Crystal; Method; Shortest interatomic distance across the interface [angstrom]; Interface dipole Δ [eV]
film of I4/mmm TiH2(101) on Cmce Bi2TeO6(110); r2SCAN+rVV10; 1.81; -0.313